Within r²SCAN+U+rVV10, WOCl3 (P4_2/mnm) is found to have an electron effective mass m* of 1.50 m0. Within r2SCAN, PbNaClF2 (Cmcm) is found to have an electron effective mass m* of 0.86 m0. C4H4N2 (Pna2_1) was studied in r²SCAN+rVV10, where its electron effective mass m* equals 4.60 m0. ZnInCrS4 (Imma) was studied in r2SCAN, where its electron effective mass m* equals 0.92 m0. Within r2SCAN, K2MoAs2O9 (P21/c) is found to have an electron effective mass m* of 3.80 m0. Within r²SCAN+rVV10, Rb10O3Br4 (I4/mmm) is found to have an electron effective mass m* of 0.39 m0. Within r2SCAN, Sm2Se3O9 (P-1) is found to have an electron effective mass m* of 2.70 m0. Within r²SCAN+U, CrErTeO6 (P-31c) is found to have an electron effective mass m* of 0.87 m0. Within r2SCAN, W3Sc2Ba6O18 (R-3m) is found to have an electron effective mass m* of 2.00 m0. PbZnK2 (Cmcm) was studied in r2SCAN, where its electron effective mass m* equals 0.65 m0. AlIrFeHf (F-43m) was studied in r2SCAN, where its electron effective mass m* equals 0.65 m0. Within r2SCAN, AuAgNa4As2 (C2/m) is found to have an electron effective mass m* of 0.25 m0. Yb(CO3)(OH) (P2_12_12_1) was studied in r2SCAN, where its electron effective mass m* equals 40.00 m0. Zn2MnWO6 (R3) was studied in r²SCAN+U, where its electron effective mass m* equals 2.00 m0. V7Sb3O24 (P1) was studied in r²SCAN+U, where its electron effective mass m* equals 7.70 m0. orthorhombic Sb2Se3 (Pnma) was studied in r²SCAN+rVV10, where its electron effective mass m* equals 0.40 m0. Experimentally, it has an electron mass of 2.2 m_e.